Calculations on LiPAsN (I212121) with PET-OMat-S (machine-learned potential) yield a lowest ω_opt(Γ) (< 0 if imaginary) of -69.33 cm⁻¹.
Calculations on Ca2MgHg4Ga3 (No. 115) with PBEsol yield a lowest ω_opt(Γ) (< 0 if imaginary) of 30.38 cm⁻¹.
With PBEsol, we obtain for Pb2BiTaO6 (No. 12) a lowest ω_opt(Γ) (< 0 if imaginary) of -52.02 cm⁻¹.
Calculations on AgScSeTe (No. 160) with LDA yield a lowest ω_opt(Γ) (< 0 if imaginary) of 69.01 cm⁻¹.
Calculations on Hf6Ga2Ge (No. 123) with MACE-MPA-0 (machine-learned potential) yield a lowest ω_opt(Γ) (< 0 if imaginary) of -37.30 cm⁻¹.
With EAM (force field), we obtain for Au6Cu5 (No. 71) a lowest ω_opt(Γ) (< 0 if imaginary) of 34.32 cm⁻¹.
Calculations on C5H4N2Se2 (No. 11) with rVV10 yield a lowest ω_opt(Γ) (< 0 if imaginary) of -42.68 cm⁻¹.
With rVV10, we obtain for V5Se2 (No. 139) a lowest ω_opt(Γ) (< 0 if imaginary) of 28.93 cm⁻¹.
With r²SCAN, we obtain for Gd3Cd7 (Cmmm) a lowest ω_opt(Γ) (< 0 if imaginary) of 42.72 cm⁻¹.
Calculations on V3Ta5 (No. 123) with PET-OMat-S (machine-learned potential) yield a lowest ω_opt(Γ) (< 0 if imaginary) of 29.83 cm⁻¹.
Calculations on CoRh4Ni2Cu (No. 99) with r²SCAN (remark: doubtful) yield a lowest ω_opt(Γ) (< 0 if imaginary) of 73.05 cm⁻¹.
With SevenNet-0 (machine-learned potential), we obtain for Co3Pt5 (No. 25) a lowest ω_opt(Γ) (< 0 if imaginary) of 30.38 cm⁻¹.
Calculations on Li3AgAl4O8 (No. 166) with SevenNet-0 (machine-learned potential) yield a lowest ω_opt(Γ) (< 0 if imaginary) of -56.87 cm⁻¹.
With SevenNet-0 (machine-learned potential), we obtain for Ca2TaN3 (No. 12) a lowest ω_opt(Γ) (< 0 if imaginary) of -33.53 cm⁻¹.
Calculations on Pd3Cu4 (No. 71) with EAM (force field) (remark: doubtful: it relaxed to a cell whose proportions differ from the given one's by over 8%) yield a lowest ω_opt(Γ) (< 0 if imaginary) of 47.72 cm⁻¹.
With SevenNet-l3i5 (machine-learned potential), we obtain for SrSbO3 (C2/m) a lowest ω_opt(Γ) (< 0 if imaginary) of 70.59 cm⁻¹.